Computed values

We ran DFT (r2SCAN) on hexagonal Laves phase TaFe2 and found that its volume is 14 Å³/atom.
When BiMnO3 in P21/c is calculated with r2SCAN+U, the energy of formation is -1.7 eV/atom.
When CrTeI in R3m is calculated with r2SCAN+rVV10, the bulk modulus is 26 GPa.
We ran r2SCAN+DMFT at 600 K with a fixed double counting on FeRhPd6 in Fm-3m (double counting: fixed, bands: r2scan, kelvin: 600) and found that its magnetic ions' share of the states at the poorer edge of the gap by DMFT, taken as 0 if there is no gap or a wide band sets it is 0.00 % and its mean lasting moment of the Fe atoms by DMFT is 3.14 μB.
When double perovskite Ca2FeOsO6 in P21/c (start: r²SCAN) is calculated with spin-polarised G0W0 from r2SCAN, the margin from the conduction edge up to the lowest empty d level by G0W0 from r2SCAN is 0.00 eV.
We ran r2SCAN+U on Li6MgNiCr6O14 in R-3 and found that its shear modulus is 96 GPa and its Young's modulus is 237 GPa.
When MgTiO2 in R-3m is calculated with DFT (r2SCAN), the net moment is 0.0 μB/atom.
When ZrRuO4 in P2/c is calculated with DFT (r2SCAN), the largest atomic moment is 1.10 μB, the magnetisation is 0.00 T and the lead of parallel spins over the best other order is -2 meV per magnetic atom.